Simulation summary

compound & space group & case & functional & direction-averaged surface stress (tensile positive) [N/m] \\
\hline
ScNi2Ga & Fm-3m & (110) surface, ending in ScNi2Ga over ScNi2Ga & r2SCAN meta-GGA & 2.7 \\
BaGaAlSe4 & P4/nbm & (110) surface, ending in half a plane of Ba over Se & r2SCAN+rVV10 & -0.1 \\
AgCuIn2Se4(101) surface & I-42m & outermost layer half a plane of Ag, subsurface Se & r2SCAN+rVV10 & 0.3 \\
Sb4As2Se3 & C2/m & (101) surface, ending in SbAs (out of Sb4As2Se3) over Sb3AsSe3 (out of Sb4As2Se3) and Sb4As2Se3 & r2SCAN+rVV10 & 0.6 \\